Within DD-r2SCAN, a B(Si)-In(Si) pair in c-Si (spin-polarized, total moment 0 μB at charge state 0 and 1 μB at charge state -1) (remark: the spin is unsure) is found to have a mass-weighted displacement ΔQ between the charge states (0/-1) of 1.42 amu^½ Å and a largest displacement of an atom between the charge states (0/-1) of 0.11 Å.
Within DD-r2SCAN, the Te(O) defect in m-HfO2 (O site surrounded by 4 Hf atoms averaging 2.20 Å away, m_tot(q = +5) = 1 μB, m_tot(q = +4) = 0 μB, q = +4 not in its ground-state configuration) (remark: it has rearranged away from the named sites; one charge is never the lowest (negative U); an unsure charge correction) is found to have a mass-weighted displacement ΔQ between the charge states (+5/+4) of 3.28 amu^½ Å and a largest displacement of an atom between the charge states (+5/+4) of 0.25 Å.
Within DD-r2SCAN, the Cd(Si) defect in beta-Si3N4 (spin-polarized, total moment 1 μB at charge state +1 and 2 μB at charge state 0) (remark: the spin is unsure) is found to have a mass-weighted displacement ΔQ between the charge states (+1/0) of 4.42 amu^½ Å and a largest displacement of an atom between the charge states (+1/0) of 0.78 Å.
Within HISS, the Hg(Si) defect in low quartz (SiO2) (spin state with total moment 1 μB for defect charge -1 and 0 μB for defect charge -2, metastable form of the defect at charge -2) is found to have a mass-weighted displacement ΔQ between the charge states (-1/-2) of 3.00 amu^½ Å and a largest displacement of an atom between the charge states (-1/-2) of 0.26 Å.